Simulation summary

| compound | space group | system | theory | remark | result | lab value |
|---|---|---|---|---|---|---|
| V5B6 | Cmmm | - | PET-OMAD-S (machine-learned potential) | - | V/N 8.5 A^3/atom | - |
| TiZrTaSe6 | P3m1 | +3% biaxial strain in the (0001) plane | rev-vdW-DF2 | - | electronic density of states near the Fermi level (within about 0.2 eV) 0.410 states/eV per atom | - |
| TiBi2ScO6 | No. 146 | - | r²SCAN | without LO-TO splitting | highest phonon wavenumber at q = 0 (without LO–TO splitting) 672 cm^-1 | - |
| MnRh2Al4 | R-3m | - | PET-OMat-S (machine-learned potential) | - | Voigt–Reuss–Hill shear modulus 66.30 GPa; Hill-averaged Young's modulus 171.8 GPa; elastic stiffness constant C11 253.9 GPa; elastic stiffness constant C12 111.3 GPa; elastic stiffness constant C13 75.28 GPa; elastic stiffness constant C33 237.1 GPa | - |
| B8 MgTe | - | +0.5% uniaxial strain along [1-100] | GLLB-SC | - | hole eff. mass (directional harmonic avg.) 0.364 m_0 | - |
| CaY2ZrO6 | R3 | - | RPA@r2SCAN | - | formation energy per atom -3.70 eV/atom | - |
| C6H10S2 | No. 14 | +1.5% biaxial strain in the (001) plane | rVV10 | - | V/N 10.7 A^3/atom | - |
| Sc3VCo4 | No. 166 | - | PBEsol | - | electronic density of states near the Fermi level (within about 0.2 eV) 0.778 states/eV per atom; DOS spin polarization near EF 32.87 %; maximum site-projected spin moment 0.665 μB | - |
| B2 MnPd | No. 221 | -1.2% biaxial strain in the (001) plane | WC | not the ground state | calculated energy band gap 0.00 eV | unstrained MnPd (P4/mmm): band gap 0 eV (metallic, no gap) |
| Mn3PtNi2 | No. 51 | - | PBEsol | - | V/N 12.8 A^3/atom | - |
| In3Ga2P4As | No. 119 | - | PBEsol | - | formation energy per atom -0.25 eV/atom | - |
| ordered SrTe0.75S0.25 | No. 221 | - | PBEsol | - | V/N 33.9 A^3/atom | - |